bixbyite diindium trioxide, sodium substitutional on indium (Na_In), q = -2, In site (6 × O, 2.18 Å) by r2SCAN meta-GGA (remark: such values missed their lab check, which had only other elements) -> In 3d core-electron binding energy shift ΔCEBE referenced to defect-free bulk (initial-state model, mean of 6 atoms at a distance of 3.3 Å from the defect centre) -0.86 eV, In 3d core-electron binding energy shift ΔCEBE referenced to defect-free bulk (initial-state model, mean of 3 atoms at a distance of 3.8 Å from the defect centre) -0.68 eV